DFT results

molybdenum deposition on the (110) face of Mo by thermal ALD cycles of (η⁵-C5H4Et)2MoH2/H2O, doses: 10 Pa for 2 s then 100 Pa for 10 s, with 5 s purges
functional: a mean-field microkinetic model on optB88-vdW//rev-vdW-DF2 (worse than guessing on published processes)
remark: this model missed its lab check; the precursor already loosens a ligand as it lands; the model has no sink for the precursor's carbon, so any that stays limits growth; saturation is unsure, as dense layers rebuild the surface; self-limited growth, with solid MoC favoured; the cycles swing, perhaps falsely, and their mean is taken
net Mo growth per cycle (400 °C): 0.35 atoms/nm²